Computed values

Tb4O4(O2)Cl2 (space group C2/m) | HSE06 | enthalpy of formation: -3.17 eV atom⁻¹
3C-GeC | HSE06 | enthalpy of formation: 0.39 eV atom⁻¹
NbMo<sub>4</sub>As<sub>4</sub> (space group I4/m, No. 87) | r2SCAN | enthalpy of formation: -0.41 eV atom⁻¹
Ba2Sb (space group I4/mmm) | PBEsol | enthalpy of formation: -0.90 eV atom⁻¹
Pt<sub>2</sub>ZnO (space group Cmcm, No. 63), nonmagnetic calculation | r2SCAN | enthalpy of formation: -0.54 eV atom⁻¹
Mg<sub>2</sub>RhTiTaO<sub>8</sub> (space group C2, No. 5) | HSE06 | enthalpy of formation: -2.57 eV atom⁻¹
CaMg<sub>3</sub>ZnO<sub>5</sub> (space group R3m, No. 160) | r²SCAN+rVV10 | enthalpy of formation: -2.73 eV atom⁻¹
Ge<sub>23</sub>MoN<sub>32</sub> (space group R-3m, No. 166) | r²SCANh | enthalpy of formation: -0.05 eV atom⁻¹
Cu<sub>9</sub>Nb<sub>8</sub>O<sub>24</sub> (space group C2/m, No. 12) | r2SCAN | enthalpy of formation: -2.07 eV atom⁻¹
CaMn2GaSiTe6 (space group P31c) | r2SCAN | enthalpy of formation: -0.58 eV atom⁻¹
TiW<sub>3</sub>O<sub>5</sub>(PO<sub>4</sub>)<sub>4</sub> (space group Pc, No. 7), nonmagnetic calculation | r²SCAN+U | enthalpy of formation: -2.41 eV atom⁻¹
CsSrRu4As4 (space group Cmmm) | r2SCAN | enthalpy of formation: -0.57 eV atom⁻¹
Na<sub>3</sub>Pt<sub>4</sub>Ga<sub>7</sub> (space group Immm, No. 71) | r2SCAN | enthalpy of formation: -0.53 eV atom⁻¹
CuGaGeSiP<sub>4</sub> (space group I-4, No. 82) | r²SCAN+rVV10 | enthalpy of formation: -0.30 eV atom⁻¹
TcO<sub>3</sub>F (space group P2<sub>1</sub>/c, No. 14) | r²SCAN+rVV10 | enthalpy of formation: -1.61 eV atom⁻¹
Ba<sub>4</sub>Mg<sub>2</sub>Cd<sub>2</sub>SbAs<sub>3</sub>F<sub>4</sub> (space group Cmm2, No. 35) | r2SCAN | enthalpy of formation: -2.19 eV atom⁻¹
TiGeO<sub>4</sub> (space group Pmn2<sub>1</sub>, No. 31) | r2SCAN | enthalpy of formation: -2.56 eV atom⁻¹
RbAgTe (space group Pmma) | r2SCAN | enthalpy of formation: -0.72 eV atom⁻¹
CdZnInAlAs2S2 (space group P21) | r2SCAN | enthalpy of formation: -0.69 eV atom⁻¹
K<sub>2</sub>ZnMo<sub>2</sub>O<sub>8</sub> (space group P-3m1, No. 164) | r2SCAN | enthalpy of formation: -2.08 eV atom⁻¹
Mg<sub>2</sub>Ti<sub>3</sub>O<sub>8</sub> (space group P4<sub>3</sub>32, No. 212) | HSE06 | enthalpy of formation: -3.10 eV atom⁻¹
PbSi2O5 (space group Pnma) | r2SCAN | enthalpy of formation: -2.56 eV atom⁻¹
Mg16NiTi15O48 (space group R3) | r2SCAN | enthalpy of formation: -3.12 eV atom⁻¹
Al<sub>2</sub>TiO<sub>5</sub> (space group Pnma, No. 62) | r2SCAN | enthalpy of formation: -3.27 eV atom⁻¹; vs experimental value: Al2TiO5 (rhomb, Cmcm): formation enthalpy = -2607.1 kJ/mol (298 K)
BiCo3O6 (space group C2/m), no spin | r²SCAN+U | enthalpy of formation: -1.20 eV atom⁻¹
PbSnTe2 (space group P4/mmm) | r²SCAN+rVV10 | enthalpy of formation: -0.38 eV atom⁻¹
Cu<sub>11</sub>Mg<sub>2</sub>BeInSn<sub>5</sub>Te<sub>20</sub> (space group P1, No. 1) | r²SCAN+rVV10 | enthalpy of formation: -0.26 eV atom⁻¹
Pb3Bi24ThTe12Se12S4 (space group Cm) | r2SCAN | enthalpy of formation: -0.39 eV atom⁻¹
PdBi<sub>3</sub> (space group R-3m, No. 166), nonmagnetic calculation | r2SCAN | enthalpy of formation: -0.11 eV atom⁻¹
La31SnO32Se8S16 (space group Cmm2) | r2SCAN | enthalpy of formation: -3.07 eV atom⁻¹
KZrNTe (space group P4/nmm, No. 129) | r2SCAN | enthalpy of formation: -1.34 eV atom⁻¹
ZnBe<sub>2</sub>S<sub>3</sub> (space group Cmc2<sub>1</sub>, No. 36) | HSE06 | enthalpy of formation: -1.10 eV atom⁻¹